{"formula": "CoPdAgIn", "sg": "Pmmm", "xc": "PBEsol", "remark": "doubtful: it relaxed to a cell whose proportions differ from the given one's by over 8%", "lowest optical-branch frequency at the BZ center (negative for an imaginary mode) [cm-1]": 81.55}
{"formula": "InMnVBr6", "sg": "P312", "xc": "r²SCAN", "E_f [eV per atom]": -1.21}
{"formula": "BaSiP2O8", "sg": "C2/m", "xc": "r²SCAN", "remark": "doubtful", "direction-averaged hole mass mh (harmonic mean) [m0]": 2.094}
{"formula": "Mg2Cd2Se3Te", "sg": "Cm", "xc": "PET-OMAD-S (machine-learned potential)", "remark": "without LO-TO splitting", "highest Γ-point phonon frequency [cm-1]": 246}
{"formula": "Pb2TiSiO6", "sg": "P4/mmm", "xc": "mBEEF", "volume [Å3/atom]": 11.3}
{"formula": "ZrTiMoPd", "sg": "F-43m", "case": "lattice parameters set to ZrTiMoCu values", "xc": "r²SCAN", "density of states within about 0.2 eV of the Fermi energy [states/eV per atom]": 0.436, "average Fermi velocity [10⁵ m/s]": 3.914, "directionally averaged bare plasma frequency [eV]": 3.511, "product of resistivity and electron mean free path, averaged over directions [10⁻¹⁶ Ω m²]": 17.96}
{"formula": "CaN2Cl2", "sg": "C2/m", "xc": "r²SCAN+rVV10", "me* [m0]": 1.64}
{"formula": "IBr3", "sg": "P-1", "case": "at 3 gigapascals", "xc": "HSE06+D3", "a [Å]": 5.425, "length of lattice vector b [Å]": 5.799, "lattice constant c [Å]": 8.393, "ρ [g/cm^3]": 5.045, "⟨dNN⟩ [Å]": 2.587, "shortest bond length from Br to its first coordination sphere [Å]": 2.496}